| crystal | space group | case | functional | remark | result | observed |
|---|---|---|---|---|---|---|
| BiSn$_{2}$Cu$_{3}$ | P6$_{3}$/mmc | substitutional antimony impurity at the tin site (Sb$_{\mathrm{Sn}}$), substituted fraction x = 1/12 | LDA | - | D(E) averaged from about 0.4 eV below to about 0.4 eV above E$_{F}$ 0.398 states/eV per atom | - |
| Ga$_{3}$Y(10$\bar{1}$1) slab | R$\bar{3}$m | 10.4 Å slab | r2SCAN | - | D(E) averaged from about 0.2 eV below to about 0.2 eV above E$_{F}$ 0.387 states/eV per atom | - |
| NbZrHfN$_{2}$ | R3m | - | SG4 | - | D(E) averaged from about 0.4 eV below to about 0.4 eV above E$_{F}$ 0.367 states/eV per atom | - |
| BaZn2Bi2 | I4/mmm | - | optB88-vdW | doubtful: it includes the strain energy of another functional's geometry | ΔE$_{f}$ -0.4 eV/atom | - |
| Cu$_{3}$Sr$_{2}$O$_{5}$ | Immm | - | PBEsol | - | ΔE$_{f}$ -1.5 eV/atom | - |
| Ti$_{2}$HfN$_{2}$(010) slab | Immm | 4.1 Å slab | r2SCAN | - | computed energy band gap 0.0 eV | - |
| AgCoMo$_{6}$ | Pm$\bar{3}$ | substitutional indium impurity at the silver site (In$_{\mathrm{Ag}}$), substituted fraction x = 1/4 | HSE06 | doubtful | net spin magnetization integrated over the cell 11.99 μ_B | - |
| haydeeite (MgH$_{6}$Cu$_{3}$O$_{6}$Cl$_{2}$) | - | substitutional fluorine impurity at the oxygen site (F$_{\mathrm{O}}$), substituted fraction x = 1/18 | r2SCAN | doubtful | computed largest gap near E$_{F}$ 1.374 eV | - |
| MgCN2 | R-3m | - | vdW-DF2 | - | electron band mass 0.92 m0 | - |
| Ti$_{6}$CSb$_{2}$ | Fm$\bar{3}$m | - | r2SCAN | - | bulk elastic modulus 141 GPa | - |
| pyrite-type SnN$_{2}$ | - | - | MACE-MPA-0 (machine-learned potential) | - | ΔE$_{f}$ 0.5 eV/atom | - |
| AgPt$_{9}$Ta$_{2}$ | P4/mmm | neutral platinum vacancy (V$_{\mathrm{Pt}}$) (site 3 of 4), 24-atom simulation cell | HSE06 | - | D(E) averaged from about 0.4 eV below to about 0.4 eV above E$_{F}$ 0.331 states/eV per atom | - |
| WMo8Pt3 | P2/m | neutral Pt vacancy (next to 10 Mo and 2 W), 24-atom cell, from the pure elements | SG4 | doubtful: it includes the strain energy of another functional's geometry | defect formation energy 4.6 eV | - |
| GaLa$_{2}$Ag$_{3}$O$_{6}$ | C2/m | - | HSE06 | - | volume 17 Å³/atom | - |
| MgY2Ag | P4/mmm | (110) surface, 13.0 Å film | HSE06 | - | D(E) averaged from about 0.2 eV below to about 0.2 eV above E$_{F}$ 0.873 states/eV per atom | - |
| SnAu$_{2}$Lu$_{2}$(101) slab | P4$_{2}$/mnm | 10.5 Å slab | r2SCAN | - | average nearest-neighbour interatomic distance 2.852 Å; slab thickness between the outermost nuclei 9.189 Å; closest atom–atom distance 2.793 Å | - |
| Mo$_{3}$Nb$_{5}$ | P4/mmm | neutral molybdenum vacancy (V$_{\mathrm{Mo}}$) (site 2 of 2), 32-atom simulation cell | PBEsol | - | D(E) averaged from about 0.4 eV below to about 0.4 eV above E$_{F}$ 0.870 states/eV per atom | - |
| CrCa$_{3}$N$_{3}$(001) slab | Cmcm | 12.5 Å slab | MS-B86bl | - | ionisation energy 2.9 eV | - |
| FeCo(110) slab | Pm$\bar{3}$m | 9.9 Å slab | r2SCAN | - | computed energy band gap 0.0 eV | bulk FeCo (phase not stated): band gap 0 eV (metallic, no gap) |
| Ni$_{3}$La$_{3}$Ge$_{2}$(110) slab | Cmcm | 7.8 Å slab | BEEF-vdW | - | computed energy band gap 0.0 eV | - |
| ScTi3In3 | P63/m | (10-10) surface, 14.2 Å film | MACE-MPA-0 (machine-learned potential) | - | surface energy 1.6 J/m² | - |
| Zn$_{5}$HgTe$_{6}$ | R3 | neutral zinc vacancy (V$_{\mathrm{Zn}}$) (site 1 of 3), vs. pure elements, 24 atoms/cell | LDA | doubtful: it includes the strain energy of another functional's geometry | defect formation energy 2.4 eV | - |
| MnTeMoO6 | - | neutral Mn vacancy in a sheet, 36-atom cell | HSE06 | doubtful | ionisation energy 7.6 eV | - |
| Ru5Ir4 | I4/mmm | (100) surface, 16.1 Å film | SG4 | - | D(E) averaged from about 0.2 eV below to about 0.2 eV above E$_{F}$ 1.128 states/eV per atom | - |
| CdPbSrO$_{2}$Cl$_{2}$ | Cm | substitutional bromine impurity at the chlorine site (Br$_{\mathrm{Cl}}$) (next to 2 Cd and 2 Sr), substituted fraction x = 1/8 | r²SCAN+rVV10 | - | energy of substitution 0.3 eV | - |
| YSb$_{4}$Te$_{7}$ | P$\bar{3}$m1 | substitutional bismuth impurity at the antimony site (Bi$_{\mathrm{Sb}}$) (3-fold site), substituted fraction x = 1/12 | HSE06+D3(BJ) | - | D(E) averaged from about 0.4 eV below to about 0.4 eV above E$_{F}$ 0.371 states/eV per atom | - |
| ordered Zr$_{0.5}$Ti$_{0.5}$Au$_{3}$ | C2/m | substitutional hafnium impurity at the zirconium site (Hf$_{\mathrm{Zr}}$), substituted fraction x = 1/4 | HSE06 | - | energy of substitution 0.1 eV | - |
| ZrTi$_{2}$CrN$_{4}$(11$\bar{2}$0) slab | R3m | 7.6 Å slab | SevenNet-0 (machine-learned potential) | - | surface energy 1.8 J/m² | - |
| Li3CeSb2 | P-3m1 | (10-10) surface, 11.8 Å film | HSE06 | - | largest single-site spin moment (m$_{max}$) 0.993 μ_B | - |
| Sr2Sc2O5 | C2/m | - | SevenNet-0 (machine-learned potential) | - | lowest zone-center optical phonon frequency (negative if imaginary) 97.59 cm^-1 | - |
| TaBiBa$_{2}$O$_{6}$ | C2/m | substitutional nickel impurity at the bismuth site (Ni$_{\mathrm{Bi}}$), substituted fraction x = 1/4 | PBEsol | doubtful: the moment doesn't fit the electron count, so bands are partly filled on this k-mesh | net spin magnetization integrated over the cell 1.891 μ_B; largest single-site spin moment (m$_{max}$) 1.576 μ_B | - |
| NiCo$_{4}$Ru(010) slab | Amm2 | 7.5 Å slab | HSE06 | - | magnetization M 1.7 μB/atom | - |